[optB88-vdW//rev-vdW-DF2] Al(C₂H₅)₂Br* → Al(C₂H₅)₂* + Br* step on the Al-terminated γ-TiAl(110) slab (remark: the same calculation in rev-vdW-DF2 missed its lab check; a reactant or product has no intact minimum; further bonds break past the saddle): activation energy from the adsorbed reactant = 0.13 eV, transition-state level on the energy profile, with the gas-phase reactant as zero = -1.39 eV
[ωB97M-V//r²SCAN+rVV10] hydrogen-covered 4H-SiC(0001), reaction SiHCl(g) + H* → SiH2Cl* (insertion in a surface bond) at a surface Si atom, in-plane supercell area 0.98 nm² (remark: not checked against measurements): barrier height referenced to the adsorbed state = 0.24 eV, ΔE‡ measured from the infinitely separated reactants = -0.11 eV, reverse activation energy = 1.70 eV
[ωB97M-V without VV10//ωB97X-D3(BJ)] gaseous MoO(Me-amd)2, name: bis(N,N'-dimethylacetamidinato)oxomolybdenum: permanent dipole moment = 6.85 D
[ωB97X-D3(BJ)] Ga(C₂H₅)₃ + SiH₂Cl₂ → Ga(C₂H₅)₂Cl + SiH₂ClCH₂CH₃ ligand-exchange transition state in the gas phase, singlet pathway: length of the forming Si–C bond = 2.10 Å, Mayer bond order of the forming Si-C bond = 0.70
[rev-vdW-DF2//r²SCAN+rVV10] a-Si₃N₄ with 4.3 NH₂/nm² and 4.3 NH/nm², reaction Ru(PhEt)(Et-chd) → Ru(PhEt)* + Et-chd (Ru(PhEt)(Et-chd) = (1-ethyl-1,4-cyclohexadiene)(ethylbenzene)ruthenium) at a full inhibitor layer of acetic acid (bound by AcOH + NH2* → C2H3O2* + NH3; 4.3 per nm²), in-plane cell area 1.16 nm² (remark: not checked against measurements; from a constrained structure, not a true saddle; its edge-sharing tetrahedra may be unusually reactive; one patch of a glass that a learned potential made; the products lie above the transition state; the slab has a lower form): transition-state level, with the zero of energy at the separated reactants = 2.05 eV, ETS(inhibited) − ETS(uninhibited), each at its best site = 0.56 eV
[r²SCAN on HSE06 geometries] α-Al₂O₃ [No. 167], C–H complex (C(O)–Hᵢ), charge 0, spin 1/2, about C1 symmetry, nucleus: O with 4 Al at 1.84 to 2.04 Å, 2.59 Å from the atom with the most spin (remark: in a test radical the isotropic part was over 25% off the all-electron value): isotropic ¹⁷O HFCC = -25.8 MHz, A_dip(¹⁷O) (A∥ = A_iso + 2A_dip) = -7.38 MHz
[r²SCAN+rVV10] bare W(110) slab, reaction HfCp(NMe2)3 → C11H22HfN3* + H* (by C-H scission; HfCp(NMe2)3 = (cyclopentadienyl)tris(dimethylamido)hafnium) at a full inhibitor layer of CF3COOH (bound by CF3COOH → C2OF3* + O* + ½ H2; 3.4 per nm²), in-plane cell area 1.48 nm² (remark: not checked against measurements; a product has no bond to the surface, and might desorb): adsorbed-product state energy with respect to the isolated reactants = -1.95 eV
[r²SCAN+rVV10 with HSE06 band edges] wurtzite CdSe, Hf-on-Cd substitution (HfCd) (remark: a further charge may be stable): highest stable charge q = 2 e, lowest stable charge state q = 0.00 e